| Compound | Symmetry | System | Functional | Result |
|---|---|---|---|---|
| niobium boride (Nb₃B₂) | #127 | B-site Ga (GaB), site fraction 1/12 | DFT-r2SCAN | electronic density of states near the Fermi level (within about 0.4 eV) 0.314 states/eV per atom |
| MnFe₂Ni₃ intermetallic | #123 | Ni-site Au (AuNi) (site 4 of 4), x_Au = 8.33% | DFT-r2SCAN | electronic density of states near the Fermi level (within about 0.4 eV) 0.528 states/eV per atom; electron spin polarization in an energy window around EF -51.03 %; net spin magnetisation per cell 45.13 μ_B; maximum site-projected spin moment 3.674 μ_B |
| LaPtSn intermetallic | #157 | neutral Pt-site vacancy (VPt) (next to 3 La and 6 Sn), cell size N_atoms = 27 | DFT (LDA) | electronic density of states near the Fermi level (within about 0.4 eV) 0.474 states/eV per atom |
| scandium manganese iron carbide (ScMnFe₂C) | #123 | neutral C-site vacancy (VC), cell size N_atoms = 40 | DFT-HSE06 | electronic density of states near the Fermi level (within about 0.4 eV) 0.362 states/eV per atom; electron spin polarization in an energy window around EF -16.16 %; net spin magnetisation per cell 34.53 μ_B; maximum site-projected spin moment 3.510 μ_B |
| ZrFe₅Ga₇ intermetallic | #8 | neutral Zr antisite on the Fe site (ZrFe) (next to 4 Fe and 6 Ga), cell size N_atoms = 26 | DFT-r2SCAN | electronic density of states near the Fermi level (within about 0.4 eV) 0.462 states/eV per atom; electron spin polarization in an energy window around EF -16.44 %; net spin magnetisation per cell 18.02 μ_B; maximum site-projected spin moment 2.636 μ_B |
| LaZn₂In intermetallic | #51 | - | DFT-PBEsol | electronic density of states near the Fermi level (within about 0.4 eV) 0.459 states/eV per atom |
| Y₃Au₂Ga intermetallic | #123 | Y-site Ca (CaY) (next to 4 Au and 4 Ga), site fraction 1/12 | DFT-HSE06 | electronic density of states near the Fermi level (within about 0.4 eV) 0.452 states/eV per atom |
| La2Au3Cu | Pmm2 | neutral La-on-Au antisite (next to 3 Au), 24-atom cell | DFT-r2SCAN | electronic density of states near the Fermi level (within about 0.4 eV) 0.715 states/eV per atom |
| CaNi₅Al₇ intermetallic | #44 | neutral Al antisite on the Ni site (AlNi) (next to 6 Al and 4 Ni), cell size N_atoms = 26 | DFT-PBEsol | electronic density of states near the Fermi level (within about 0.4 eV) 0.407 states/eV per atom |
| Ti₂GaN MAX phase | - | - | DFT-PBEsol | electronic density of states near the Fermi level (within about 0.4 eV) 0.429 states/eV per atom |
| PdAu₂Cu₄Sn₅ intermetallic | #156 | neutral Pd antisite on the Sn site (PdSn) (site 5 of 5), cell size N_atoms = 36 | vdW-DF3-opt2 | electronic density of states near the Fermi level (within about 0.4 eV) 0.412 states/eV per atom |
| ZrIn2Ga | I4/mmm | neutral Zr vacancy, 36-atom cell | DFT-HSE06 | electronic density of states near the Fermi level (within about 0.4 eV) 0.286 states/eV per atom |
| ordered YIr₂Ge₁.₅Si₀.₅ | #115 | - | DFT (LDA) | electronic density of states near the Fermi level (within about 0.4 eV) 0.489 states/eV per atom |
| Sc₄NiIn₃ intermetallic | #123 | In-site Ga (GaIn) (site 1 of 2), site fraction 1/12 | DFT-r2SCAN | electronic density of states near the Fermi level (within about 0.4 eV) 0.524 states/eV per atom; electron spin polarization in an energy window around EF 21.04 %; maximum site-projected spin moment 0.415 μ_B |
| strontium iridium nitride (Sr₃IrN₃) | #176 | N-site O (ON), site fraction 1/12 | DFT-PBEsol | electronic density of states near the Fermi level (within about 0.4 eV) 0.578 states/eV per atom |
| AgCu₄ intermetallic | #12 | Cu-site Fe (FeCu), site fraction 1/24 | DFT-HSE06 | electronic density of states near the Fermi level (within about 0.4 eV) 0.226 states/eV per atom; electron spin polarization in an energy window around EF -7.10 %; net spin magnetisation per cell 3.451 μ_B; maximum site-projected spin moment 3.468 μ_B |